First-principles data

compound & functional & remark & E$_{ad}$, free-atom reference (negative for exothermic adsorption) [eV] \\
\hline
a single Mo adatom on Cu(111) & RPBE & the same calculation in r2SCAN+rVV10 missed its lab check on metal adatoms & -2.032 \\
isolated Rh adatom on Rh(111) with 0.25 ML of Ni substituted into the surface layer & RPBE & the same calculation in r2SCAN+rVV10 missed its lab check on metal adatoms; the program warned about an electronic state; functionals disagree on its spin; the added element's arrangement is assumed & -3.709 \\
single W adatom on 1 ML pseudomorphic Ta/Mo(110) & RPBE & the same calculation in r2SCAN+rVV10 missed its lab check on metal adatoms; the added element's arrangement is assumed & -5.503 \\
single Ru adatom on Ta(110) with Ni in a quarter of its top layer & GGA-PBEsol & the same calculation in r2SCAN+rVV10 missed its lab check on metal adatoms; the added element's arrangement is assumed & -7.482 \\
one Co adatom on strained Ru(0001) (ε$_{xx}$ = ε$_{yy}$ = +1.5%) & GGA-PBEsol & the same calculation in r2SCAN+rVV10 missed its lab check on metal adatoms & -4.881 \\
single molybdenum atom on the (10$\bar{1}$0) face of cobalt & RPBE & the same calculation in r2SCAN+rVV10 missed its lab check on metal adatoms; functionals disagree on its spin & -3.822 \\
a single Au adatom on bare TiN(111), ending in Ti & rev-vdW-DF2 & the same calculation in r2SCAN+rVV10 missed its lab check on metal adatoms; the program warned about an electronic state & -4.325 \\
single platinum atom on the (111) face of iridium & RPBE & the same calculation in r2SCAN+rVV10 missed its lab check on metal adatoms & -4.222 \\
a single Cu adatom on two layers of pseudomorphic Ag on W(110) & GGA-PBEsol & the same calculation in r2SCAN+rVV10 missed its lab check on metal adatoms; the added element's arrangement is assumed & -2.939 \\
single cobalt atom on the (111) face of silver & GGA-PBEsol & the same calculation in r2SCAN+rVV10 missed its lab check on metal adatoms & -2.785 \\